Calculated properties

| compound | space group | functional | result |
|---|---|---|---|
| GaY4Se2S | P2/m, no. 10 | r2SCAN | elastic stiffness C11 134 GPa; elastic stiffness C12 44.6 GPa; elastic stiffness C13 47.1 GPa; elastic stiffness C22 116 GPa; elastic stiffness C23 59.5 GPa; elastic stiffness C33 124 GPa |
| C19H16N2O4 | P1, no. 1 | r2SCAN+rVV10 | elastic stiffness C24 2.4 GPa; elastic stiffness C25 -3.0 GPa; elastic stiffness C26 0.6 GPa; elastic stiffness C34 -8.2 GPa; elastic stiffness C35 27.0 GPa; elastic stiffness C36 -1.9 GPa |
| C15H10CsNO5 | P21, no. 4 | r2SCAN+rVV10 | elastic stiffness C11 23.3 GPa; elastic stiffness C12 13.3 GPa; elastic stiffness C13 19.8 GPa; elastic stiffness C22 27.2 GPa; elastic stiffness C23 14.7 GPa; elastic stiffness C33 34.8 GPa |
| Zr3Hf | P63/mmc, no. 194 | r2SCAN | elastic stiffness C11 164 GPa; elastic stiffness C12 65.2 GPa; elastic stiffness C13 63.6 GPa; elastic stiffness C33 178 GPa; elastic stiffness C44 40.7 GPa |